{"formula": "Lu3Ni2Ge3", "sg": "Cmcm", "case": "r2SCAN-relaxed structure, a < b < c", "xc": "HSE06 + Boltzmann transport with a constant relaxation time", "remark": "the same calculation in r2SCAN missed its lab check on Hall coefficients for a constant mean free path; so anisotropic that a polycrystal's value can lie far from the mean", "ordinary RH (B ∥ a, B → 0, 295 K) [×10⁻¹⁰ m³/C]": -7.58, "295 K ordinary Hall coeff. (low field, B along b, − for electrons, + for holes) [×10⁻¹⁰ m³/C]": 7.56, "normal Hall coefficient at 295 K in a weak magnetic field parallel to c (negative for n-type conduction) [×10⁻¹⁰ m³/C]": 11.8, "directionally averaged low-field Hall coefficient R0 at T = 295 K [×10⁻¹⁰ m³/C]": 3.91}
{"formula": "wurtzite GaN", "sg": "P63mc", "case": "interstitial Ar", "xc": "G0W0 from r2SCAN + r2SCAN relaxation energies", "remark": "the carriers may be the host's own; a lower state may be missing; the host's gap may be too narrow; not converged with the cell's size; not checked against measurements", "ε(+/0) − Ev [eV]": 1.39}
{"formula": "an isolated pair of neutral Mo and Pd atoms", "case": "lowest electronic state found, the interaction energy over the bare nuclei's repulsion", "xc": "scalar-relativistic r2SCAN", "remark": "not checked against measurements", "ratio of the interatomic potential to the unscreened nuclear Coulomb repulsion at 2.2 Å": -0.000114}
{"formula": "beta-Si3N4", "case": "Se replacing N (Se_N), charge -3, on the N site with 3 Si at 1.73 to 1.74 Å, atom: N with 3 Si at 1.69 to 2.00 Å, 2.9 Å from the defect", "xc": "r²SCAN", "ground-state q_Bader(N) [e]": -2.27, "defect-induced change in the Bader charge on nitrogen [e]": 0.04}